Computed values

[PET-OMAD-S+D3(BJ) (machine-learned potential)] CuAu-I-type Ga₂AsSb: elastic constant C44 = 45.47 GPa, Poisson's ratio (Hill average) = 0.269, Vickers hardness (empirical estimate) = 5.088 GPa, longitudinal speed of sound in a polycrystal = 4.342 km/s, transverse speed of sound in a polycrystal = 2.440 km/s, elastic Debye temperature = 277.7 K